DFT results

compound, space group, system, functional, distance of the N defect from the nearest ideal Pt lattice position [angstrom]
Pt2Al3, "P-3m1, #164", "interstitial N, one host Pt atom pushed out of its lattice position", DFT (r2SCAN), 1.35